DFT results

Formula; Space group; System; Functional; Theoretical smallest direct gap [eV]
CClO2Pb; No. 12; -; MN15; 6.204
BaSeSO6; R3; +0.8% biaxial strain in the (0001) plane; HSE12s; 5.804
AsGa6Sb5; No. 25; -; r2SCAN50; 2.777
AlCsSe3; No. 9; -; HSE06; 2.923